First-principles data

At the r2SCAN+rVV10 level, 1-hexene adsorbed on TiN (100), bare (supercell area of 1.16 nm²) (remark: crowded by its periodic images) shows a nearest-neighbour distance from the molecule's C to surface Ti of 2.77 angstrom and a net Bader charge on the adsorbed molecule of -0.10 e.